Simulation summary

monoclinic CdZn₂Se₃ (P2₁/m, No. 11) by HSE06+D3 -> mean spacing of the layers 5.161 Å
monoclinic SnSbTe₃ (P2₁/m, No. 11) by r²SCAN+rVV10 -> mean spacing of the layers 10.42 Å
monoclinic HfS₂Br₂ (C2/m, No. 12) by HSE06+D3 -> mean spacing of the layers 6.666 Å
monoclinic VPdTe₄ (Cm, No. 8) by rVV10 -> mean spacing of the layers 6.243 Å
monoclinic MgWO₄ (C2/c, No. 15) by HSE06+D3 -> mean spacing of the layers 6.269 Å
monoclinic Zr₂Se₃Te (Cc, No. 9) by HSE06+D3 -> mean spacing of the layers 6.698 Å
Sn2Se3Te (Pm) by HSE06+D3 -> mean spacing of the layers 6.455 Å
monoclinic Ta₂Te₃ (P2₁/m, No. 11) by r²SCAN+D3(BJ) -> mean spacing of the layers 7.064 Å
monoclinic Hf₂S₃Se (P2₁/m, No. 11) by HSE06+D3 -> mean spacing of the layers 6.133 Å
monoclinic MgSc₂Br₆ (C2/m, No. 12) by r²SCAN+D3(BJ) -> mean spacing of the layers 6.396 Å
Hf3ZrSeTe7 (Cm) by r²SCAN+D3(BJ) -> mean spacing of the layers 6.716 Å
CuNb2Se6 (C2/m) by r²SCAN+D3(BJ) -> mean spacing of the layers 6.233 Å
orthorhombic Ge₂SeTe (Pmc2₁, No. 26), 2D form, layer count 3 by r²SCAN+rVV10 (remark: doubtful: the cells may differ in a second way, such as a distortion that only some of them made, so their differences needn't come from the stated change) -> mean spacing of the layers 6.012 Å
monoclinic Zr₂Sn₃Se₁₀ (C2/m, No. 12) by HSE06+D3 -> mean spacing of the layers 6.353 Å
monoclinic Nb₂TiSe₆ (C2/m, No. 12) by r²SCAN+D3(BJ) -> mean spacing of the layers 6.167 Å
Hf2SnSe5Te (Cm) by HSE06+D3 -> mean spacing of the layers 6.478 Å
TiMoSeTe3 (C2/m) by r²SCAN+rVV10 -> mean spacing of the layers 6.686 Å
GeSeTe (P21/m) by r²SCAN+rVV10 -> mean spacing of the layers 5.124 Å
monoclinic MgPb₂I₆ (C2/m, No. 12) by HSE06+D3 -> mean spacing of the layers 7.223 Å
monoclinic InSb₃S₆ (P2₁/m, No. 11) by rVV10 -> mean spacing of the layers 11.06 Å
monoclinic MoReSe₄ (Cm, No. 8) by r²SCAN+D3(BJ) -> mean spacing of the layers 6.505 Å
monoclinic Ta₂W₂S₇Se (Cm, No. 8) by r²SCAN+D3(BJ) -> mean spacing of the layers 6.177 Å
Mn2SnS6 (C2/m) by r²SCAN+rVV10 -> mean spacing of the layers 5.720 Å
monoclinic ScSb₅Se₆Te₃ (Cm, No. 8) by HSE06+D3 -> mean spacing of the layers 9.896 Å